DFT results

TiTaWAl₅ intermetallic (P4/mmm) by optB86b-vdW => density of states within about 0.2 eV of the Fermi level 0.550 states/eV per atom
hcp Mg (P6₃/mmc), under 6 GPa by DFT-PBEsol => density of states within about 0.2 eV of the Fermi level 0.372 states/eV per atom, mean Fermi velocity 9.714 10⁵ m/s, Drude plasma energy (mean over directions) 7.639 eV, Drude plasma energy (in the basal plane) 7.498 eV, Drude plasma energy (along c) 7.914 eV, resistivity times mean free path, ρλ (mean over directions) 9.560 10⁻¹⁶ Ω m²
HfAg₂In intermetallic (Fm3̄m) by DFT-PBEsol => density of states within about 0.2 eV of the Fermi level 0.351 states/eV per atom, mean Fermi velocity 7.052 10⁵ m/s, shear modulus (Hill average) 29.61 GPa, Young's modulus (Hill average) 82.32 GPa, elastic constant C11 133.7 GPa, elastic constant C12 120.2 GPa
rocksalt ScAs, +1% (001) biaxial strain by DFT-PBEsol => density of states within about 0.2 eV of the Fermi level 0.138 states/eV per atom, Drude plasma energy (mean over directions) 3.043 eV, Drude plasma energy (in the basal plane) 3.018 eV, Drude plasma energy (along c) 3.093 eV, resistivity times mean free path, ρλ (mean over directions) 38.99 10⁻¹⁶ Ω m², resistivity times mean free path, ρλ (in the basal plane) 39.49 10⁻¹⁶ Ω m²